First-principles data

Crystal  Space group  Case  Theory  Net moment [μB per atom]
rhombohedral GaAl3Mn3YO12  R-3, #148  ↑↑↓  HISS  0.20